DFT results

Q: What does B2GP-PLYP-D3(BJ)//ωB97X-D3(BJ) give for the gas-phase dissociative ionization e⁻ + Sn(tBu)(NMe2) → Sn(tBu)⁺ + NMe2 + 2 e⁻ (remark: not checked against measurements)?
A: The thermochemical threshold energy at 0 K is 9.20 eV.